Computed values

When Ti₅CuSn₃ (P6₃/mcm, #193) is calculated with r²SCAN, the total spin magnetic moment with spin-orbit coupling is 2.39 μB per formula unit.
When Sc₅Pb₃ (P6₃/mcm, #193) is calculated with r²SCAN, the total spin magnetic moment with spin-orbit coupling is 0.66 μB per formula unit.
We ran r²SCAN+rVV10 on Ba8IrF2 (C2/m) and found that its total spin magnetic moment with spin-orbit coupling is 1.56 μB per formula unit.
We ran r²SCAN on Hf2Mn7 (C2/m) and found that its total spin magnetic moment with spin-orbit coupling is 1.87 μB per formula unit.
When Y₁₂Ni₆Bi (Im3̄, #204) is calculated with r²SCAN, the total spin magnetic moment with spin-orbit coupling is 1.45 μB per formula unit.
We ran r²SCAN on Hf₄PdZn₃ (P4/mmm, #123) and found that its total spin magnetic moment with spin-orbit coupling is 0.67 μB per formula unit.
We ran r²SCAN on Y₇Ni₂Te₂ (Imm2, #44) and found that its total spin magnetic moment with spin-orbit coupling is 0.87 μB per formula unit.
When Ba₅In₂Sn (I4/mcm, #140) is calculated with r²SCAN, the total spin magnetic moment with spin-orbit coupling is 1.52 μB per formula unit.